RbNaTiF6 (P312) by r2SCAN -> volume 18 Å³/atom
NpCa3Li2O6 (No. 12) by r2SCAN -> energy of formation -3.0 eV/atom
Pd3La2Si5 (No. 72) by r2SCAN -> states at the Fermi level per eV per atom of its element (La 5d) 0.30, states at the Fermi level per eV per atom of its element (La 4f) 0.079, states at the Fermi level per eV per atom of its element (Pd 4d) 0.15, states at the Fermi level per eV per atom of its element (Si 3p) 0.21
Dy2Te4SO14 (No. 2) by r2SCAN -> nearest neighbours (S–O) 1.47 Å, nearest neighbours (Te–O) 1.84 Å, nearest neighbours (Dy–O) 2.16 Å
Li4MnCr3P4O16 (No. 6) by r2SCAN+U -> other spins edge below the valence band top 0.02 eV, other spins edge above the conduction band bottom 0.27 eV
LaPd2SnAs (P4/nmm) by r2SCAN -> permittivity at 633 nm (ε1) -0.48, permittivity at 633 nm (ε2) 14
In7Mg12Ba2 (No. 147) by r2SCAN -> mean Bader basin volume (Ba) 30.3 Å³, mean Bader basin volume (Mg) 9.9 Å³, mean Bader basin volume (In) 54.4 Å³
Sc2TiCo2 (Immm) by r2SCAN -> Curie Weiss temperature -28 K
NbTa5 (No. 65) by r2SCAN -> states at the Fermi level per eV per atom of its element (Ta 5d) 1.09, states at the Fermi level per eV per atom of its element (Nb 4d) 1.00
ZrCuSr2Se5 (No. 36) by r2SCAN+rVV10 -> nearest neighbours (Cu–Se) 2.36 Å, nearest neighbours (Zr–Se) 2.68 Å, nearest neighbours (Sr–Se) 3.04 Å
ZrP2 (P4/nmm) by r2SCAN -> mean interband ε2 from 800 to 2500 nm 15
AuCu3-type Pd3Y by r2SCAN (remark: metallic, and in good metals electrons carry most of the heat) -> electronic thermal conductivity by Wiedemann Franz at 300 K 110 W/(m K), bulk over shear modulus 2.36, longitudinal sound speed 4.67 km/s, transverse sound speed 2.43 km/s, mean sound speed 2.72 km/s, Debye temperature 314 K, minimum lattice thermal conductivity 0.80 W/(m K); vs expt.: Debye temperature 312 K (polycrystal, calorimetric, low-temperature specific heat)
Sn2CaI6 (No. 166) by r2SCAN+rVV10 -> electrons per atom (filled shells, Sn 5s) 2.0, band centre from the valence band top (filled shells, Sn 5s) -5.36 eV, electrons per atom (filled shells, Sn 5p) 1.7, electrons per atom (filled shells, I 5p) 5.4, band centre from the valence band top (filled shells, I 5p) -2.13 eV
NpNaCl5 (No. 15) by r2SCAN+U -> net moment 0.4 μB/atom
Ga2AuRh4Ni (No. 123) by r2SCAN -> magnetisation 0.30 T, spin polarisation at Fermi level -63 %
Cs2Pb3F8 (C2/m) by r2SCAN with spin–orbit coupling -> valence spin splitting 0.00 meV, valence spin splitting coefficient α 0.00 eV Å, conduction spin splitting 0.00 meV, conduction spin splitting coefficient α 0.00 eV Å
PdIrLa3 (No. 12) by r2SCAN -> states at Fermi level with spin-orbit coupling 0.81 per eV per atom
NpP2ClO8 (No. 12) by r2SCAN -> net moment 0.0 μB/atom
Ba2BiRhO6 (Fm-3m) by r2SCAN -> unscreened plasma energy of free electrons 1.58 eV, lowest plasmon 0.90 eV, width of clear window above plasmon 0.62 eV, sunlight absorbed by an opaque piece 66 %, daylight through a 10 nm film 37 %, mean interband ε2 from 800 to 2500 nm 1.5
Mn4Se5S (No. 12) by r2SCAN -> states at the Fermi level 0.28 per eV per atom
BiCdSe2Br (Pnma) by r2SCAN+rVV10 -> gap slope with pressure 41.6 meV/GPa, theoretical gap slope with log volume -1.70 eV, theoretical least direct gap slope with log volume -1.70 eV, hydrostatic bulk modulus 40.8 GPa
Re3BiO12 (No. 161) by r2SCAN -> electrons per atom (filled shells, O 2p) 4.7, band centre from the valence band top (filled shells, O 2p) -2.12 eV
In2Sn2Se5 (C2/m) by r2SCAN with spin–orbit coupling -> valence spin splitting 0.00 meV, valence spin splitting coefficient α 0.00 eV Å, conduction spin splitting 0.00 meV, conduction spin splitting coefficient α 0.00 eV Å
PtAgF5 (No. 15) by r2SCAN -> r2SCAN gap without the coupling 0.42 eV
C14H20Cl2N2Na2O7S2 (No. 5) by r2SCAN+rVV10 -> elastic constant (C44) 8.2 GPa, elastic constant (C55) 13.3 GPa, elastic constant (C66) 6.8 GPa, elastic constant (C15) 0.9 GPa, elastic constant (C25) -0.5 GPa, elastic constant (C35) 5.6 GPa
Np2Y3O10 (No. 12) by r2SCAN -> volume 13 Å³/atom
Pt7LaSb2P2 (No. 139) by r2SCAN -> volume 20 Å³/atom
phosphenic fluoride (No. 19) by r2SCAN+rVV10 -> elastic constant (C44) 15.1 GPa, elastic constant (C55) 26.5 GPa, elastic constant (C66) 22.6 GPa
Sn2NiF6 (No. 15) by r2SCAN+U -> mean Bader charge (Ni) 1.50 e, mean Bader charge (Sn) 1.62 e, mean Bader charge (F) -0.79 e
Zn2AgMg (No. 59) by r2SCAN -> absorption of a small sphere in water (400 to 700 nm) 8.0 μm²/μm³, absorption of a small sphere in water (700 to 1350 nm) 4.0 μm²/μm³
SrK2Br4 (No. 55) by r2SCAN+rVV10 -> hole mass (along b) 2.1 m_e, hole mass (along c) 2.5 m_e, hole mass (along a) 5.0 m_e
LaBr2Cl (No. 11) by r2SCAN+rVV10 -> theoretical least direct gap slope with log volume -1.55 eV, hydrostatic bulk modulus 33.6 GPa